Calculated properties

1. NbLi2O3 (space group Immm): r²SCAN+rVV10 K0 153 GPa